{"formula": "ZrIn2Ga", "sg": "I4/mmm", "xc": "r2SCAN-L", "D(E) averaged from about 0.2 eV below to about 0.2 eV above E_F [states/eV per atom]": 0.302, "average Fermi velocity [10⁵ m/s]": 7.297}